{"formula": "MnAg₂SiSe₄", "sg": "#82", "case": "on the lattice of Na2MnSiSe4", "xc": "PBEsol+U", "net spin moment [μB/atom]": 0.00}
{"formula": "Ag₂KPCl₆", "sg": "#146", "case": "+3% biaxial strain in the (0001) plane", "xc": "r2SCAN50", "calculated E_gap [eV]": 6.84}
{"formula": "Al₄CuCo₂", "sg": "#166", "xc": "SevenNet-0 (machine-learned potential)", "Voigt–Reuss–Hill shear modulus [GPa]": 39.35, "isotropic Young's modulus in the Voigt–Reuss–Hill (VRH) scheme [GPa]": 107.5, "stiffness matrix element C11 [GPa]": 203.8, "stiffness matrix element C12 [GPa]": 118.8, "stiffness matrix element C13 [GPa]": 99.72, "stiffness matrix element C33 [GPa]": 167.6}
{"formula": "ordered Al₀.₂₅Ga₀.₇₅N", "sg": "#38", "xc": "GFN1-xTB (tight binding)", "volume [Å³ per atom]": 13.4}
{"formula": "Al₃Fe₂", "sg": "#139", "xc": "r2SCAN+rVV10", "volume [Å³ per atom]": 12.0}
{"formula": "SnZrPb₂O₆", "sg": "#123", "xc": "G0W0+BSE", "median of the optical transition energies [eV]": 5.631}
{"formula": "Nb3MoCu2Al6", "sg": "P3m1", "case": "+4.5% shear strain between [11-20] and [0001]", "xc": "r2SCAN meta-GGA", "avg. NN distance r_NN [Å]": 2.567, "shortest Mo nearest-neighbour distance [Å]": 2.813, "d_max from Mo to its first coordination shell [Å]": 3.199}
{"formula": "ZrLiCsF₆", "sg": "#149", "case": "-3% biaxial strain in the (0001) plane", "xc": "GW (G0W0@r2SCAN)", "calculated E_gap [eV]": 10.70}
{"formula": "Mg₃SeTe₂", "sg": "#119", "xc": "DFT-LDA", "frequency of the lowest Γ-point optical mode (negative values denote imaginary frequencies) [cm-1]": 44.60}
{"formula": "C₁₀H₈Br₂Cl₂P₂Pt", "sg": "#2", "xc": "rev-vdW-DF2", "electron effective mass m* [m_0]": 1.11}
{"formula": "CuYSTe", "sg": "#166", "xc": "HSE06 hybrid DFT", "calculated minimum direct band gap [eV]": 2.177}
{"formula": "TiCrV₂", "sg": "#123", "xc": "r2SCAN meta-GGA", "volume [Å³ per atom]": 13.5}
{"formula": "Rb₂O (rubidium oxide)", "sg": "#225", "case": "on the lattice of K2O", "xc": "sX-LDA", "calculated E_gap [eV]": 2.99}
{"formula": "KCsAs₃", "sg": "#69", "xc": "TPSS", "remark": "doubtful: it includes the strain energy of another functional's geometry", "formation enthalpy [eV atom⁻¹]": -0.46}
{"formula": "RbNaPo", "sg": "P4/nmm", "xc": "PET-MAD-S 1.6 (machine-learned potential)", "formation enthalpy [eV atom⁻¹]": -1.09}
{"formula": "MgLaNi2P2", "sg": "P-3m1", "xc": "SevenNet-l3i5 (machine-learned potential)", "stiffness matrix element C44 [GPa]": 54.45, "ν_H": 0.333, "v_L (polycrystal) [km/s]": 5.724, "polycrystalline transverse sound velocity [km/s]": 2.862, "Debye temperature from elastic constants [K]": 378.7}
{"formula": "InFe₄Ti", "sg": "#216", "case": "+2.4% biaxial strain in the (111) plane", "xc": "DFT (PBEsol)", "remark": "doubtful", "cell parameter a [Å]": 6.814, "calculated density [g/cm^3]": 8.112, "avg. NN distance r_NN [Å]": 2.506, "shortest In nearest-neighbour distance [Å]": 2.781, "d_max from In to its first coordination shell [Å]": 2.969, "lattice strain perpendicular to the (111) planes [%]": -1.655}
{"formula": "SnGa₃Ag₂Zr₂", "sg": "#69", "xc": "SevenNet-0 (machine-learned potential)", "remark": "doubtful: it relaxed to a cell whose proportions differ from the given one's by over 8%", "formation enthalpy [eV atom⁻¹]": -0.36}
{"formula": "Rb2ZnGeSe4", "sg": "P4/nbm", "xc": "DFT (PBEsol)", "volume [Å³ per atom]": 27.3}
{"formula": "Zn₆MgTe₇", "sg": "#160", "xc": "MS0", "remark": "doubtful: it includes the strain energy of another functional's geometry", "formation enthalpy [eV atom⁻¹]": -0.51}
{"formula": "Rh₂CrCa", "sg": "#123", "case": "at 12 GPa", "xc": "DFT-LDA", "net spin moment [μB/atom]": 0.00}
{"formula": "TlBiF₆", "sg": "#148", "xc": "HSE06+BSE", "binding energy of the first direct exciton [eV]": 1.142, "first bright exciton energy E_X [eV]": 3.315, "refractive index at λ = 589 nm from the Bethe–Salpeter equation": 1.956}
{"formula": "Ag₅Si", "sg": "#189", "xc": "WC", "calculated E_gap [eV]": 0.00}
{"formula": "ordered Rb₀.₅K₀.₅BaP", "sg": "#115", "xc": "AFQMC", "energy of cohesion [eV atom⁻¹]": 2.842}